Simulation summary

- HfNi2N [I4/mmm]: r2SCAN E_form -0.72 eV atom⁻¹
- hexagonal Rb2Ba3Fe4WO13 [P6_3mc]: r2SCANh calculated electronic band gap 3.25 eV
- tetragonal manganese titanium nitride MnTiN [P4/mmm]: r2SCAN mean atomic volume 11.3 Å3/atom
- monoclinic GaAl(AsO4)2 [P2_1/m]: HSE06 E_form -1.78 eV atom⁻¹
- monoclinic lanthanum iron rhodium telluride La2FeRhTe6 [P2_1/c]: r2SCAN+rVV10 E_form -1.04 eV atom⁻¹
- triclinic BaAl2TeO6 [P-1]: r2SCAN E_form -2.64 eV atom⁻¹
- MnPdTeO6 [P312]: r2SCAN+U calculated electronic band gap 1.24 eV
- Cs2TlGaO4 [I-4]: r2SCAN mean atomic volume 19.9 Å3/atom